Au3InSn [P2/m] by PBEsol -> mean bond length between the Sn site and its 11 nearest neighbours 3.089 Å